Calculated properties

r2SCAN predicts that Ga1 Pt1 Ti2 (#123) has an absorption cross section per unit volume of a small sphere in water from 400 to 700 nm of 17 μm²/μm³ and an absorption cross section per unit volume of a small sphere in water from 700 to 1350 nm of 5.3 μm²/μm³.
r2SCAN predicts that N1 Zr2 (#136) has an absorption cross section per unit volume of a small sphere in water from 400 to 700 nm of 16 μm²/μm³ and an absorption cross section per unit volume of a small sphere in water from 700 to 1350 nm of 7.7 μm²/μm³.
r2SCAN predicts that Au1 Sc2 Zn16 (#160) has an absorption cross section per unit volume of a small sphere in water from 400 to 700 nm of 10 μm²/μm³ and an absorption cross section per unit volume of a small sphere in water from 700 to 1350 nm of 5.1 μm²/μm³.
r2SCAN gives Pt2 Rh1 V1 (#123) an absorption cross section per unit volume of a small sphere in water from 400 to 700 nm of 7.8 μm²/μm³ and an absorption cross section per unit volume of a small sphere in water from 700 to 1350 nm of 3.1 μm²/μm³.
r2SCAN gives In1 La3 Ni8 (#160) an absorption cross section per unit volume of a small sphere in water from 400 to 700 nm of 13 μm²/μm³ and an absorption cross section per unit volume of a small sphere in water from 700 to 1350 nm of 4.4 μm²/μm³.
r2SCAN+rVV10 gives Bi2 Sb1 Te1 (#166) an absorption cross section per unit volume of a small sphere in water from 400 to 700 nm of 4.7 μm²/μm³ and an absorption cross section per unit volume of a small sphere in water from 700 to 1350 nm of 1.5 μm²/μm³.
r2SCAN gives La4 Pt4 Sr1 (#87) an absorption cross section per unit volume of a small sphere in water from 400 to 700 nm of 26 μm²/μm³ and an absorption cross section per unit volume of a small sphere in water from 700 to 1350 nm of 5.3 μm²/μm³.
r2SCAN gives La3Ni7Al2 (R-3m) an absorption cross section per unit volume of a small sphere in water from 400 to 700 nm of 15 μm²/μm³ and an absorption cross section per unit volume of a small sphere in water from 700 to 1350 nm of 4.1 μm²/μm³.
r2SCAN predicts that Co1 Ir1 Sn4 (#123) has an absorption cross section per unit volume of a small sphere in water from 400 to 700 nm of 16 μm²/μm³ and an absorption cross section per unit volume of a small sphere in water from 700 to 1350 nm of 7.2 μm²/μm³.
r2SCAN gives Sc4Ni2Cu (R-3m) an absorption cross section per unit volume of a small sphere in water from 400 to 700 nm of 20 μm²/μm³ and an absorption cross section per unit volume of a small sphere in water from 700 to 1350 nm of 8.5 μm²/μm³.
r2SCAN predicts that As1 Au1 Pd5 (#123) has an absorption cross section per unit volume of a small sphere in water from 400 to 700 nm of 17 μm²/μm³ and an absorption cross section per unit volume of a small sphere in water from 700 to 1350 nm of 5.0 μm²/μm³.
r2SCAN gives Al4 Ni1 Rh1 Y2 (#38) an absorption cross section per unit volume of a small sphere in water from 400 to 700 nm of 18 μm²/μm³ and an absorption cross section per unit volume of a small sphere in water from 700 to 1350 nm of 5.8 μm²/μm³.